With r2SCAN meta-GGA, we obtain for a (100)-oriented surface of ZrOSe (P4/nmm, #129) (9.1 Å thick) an ionization energy of 5.49 eV.
With SCAN, we obtain for ZrMo2S6 (Cm, #8) (remark: doubtful: it includes the strain energy of another functional's geometry) a formation energy of -1.08 eV per atom.